Simulation summary

## clean Si(001)-(2×1) surface, band of the umbrella of GeH3 bonded to Ge (one mode per cell) at the reacting site after the step GeH4(g) → GeH3* + H* (at neighbouring atoms of two dimers in one row (bare Ge and bare Ge)), 2.4 nm² cell
rev-vdW-DF2 results
remark: not checked against measurements; the product may have lower forms
out-of-plane IR intensity per cell: 110 km/mol